{"formula": "NaCrSe2", "sg": "R3m", "case": "(11-20) surface, 5.6 Å film", "xc": "rMS-RPBEl", "magnetic moment per atom [μB/atom]": 0.75}
{"formula": "VTiHf3N5", "sg": "R3m", "case": "neutral vanadium on the titanium site, 40-atom cell, μ_i = μ_i(pure element)", "xc": "r2SCAN", "remark": "doubtful: the cells may be in different spin or electronic states, so their differences needn't come from the stated change", "defect formation energy [eV]": 0.45}
{"formula": "Ag3AuMg", "sg": "Cmcm", "xc": "PBEsol", "bulk modulus B [GPa]": 111}
{"formula": "VTa3Hf2C6", "sg": "P3m1", "case": "neutral vacant tantalum site (site 2 of 3), 48-atom cell, μ_i = μ_i(pure element)", "xc": "TM", "remark": "doubtful: it includes the strain energy of another functional's geometry", "defect formation energy [eV]": 5.89}
{"formula": "Sb2S3", "sg": "P-1", "case": "silicon incorporated on the antimony sublattice (site 3 of 4), substitution level 1/16", "xc": "HSE06+D3(BJ)", "theoretical maximum gap around the Fermi energy [eV]": 1.706, "theoretical energy separation between the highest filled and lowest empty states [eV]": 1.706, "total magnetic moment per cell [Bohr magnetons]": 1, "maximum spin magnetic moment on a single atom [Bohr magnetons]": 0.249, "experiment": "undoped Sb2S3 (orthorhombic): band gap 1.7 eV (0 K, approximate)"}
{"formula": "AgYSe2", "sg": "P212121", "case": "(001) surface plane, 20.4 Å slab", "xc": "r²SCAN+rVV10+SOC", "ionization potential [eV]": 6.08}
{"formula": "Al5As2Sb3", "sg": "R3m", "case": "neutral vacant aluminum site (site 1 of 5), supercell size: 40 atoms", "xc": "AM05", "remark": "doubtful: the moment doesn't fit the electron count, so bands are partly filled on this k-mesh", "theoretical energy separation between the highest filled and lowest empty states [eV]": 0.000}
{"formula": "LaGa2Ge2", "sg": "P-3m1", "case": "neutral Ge interstitial, 30-atom cell", "xc": "r2SCAN", "DOS within ~0.4 eV of E_F [states/eV per atom]": 0.316}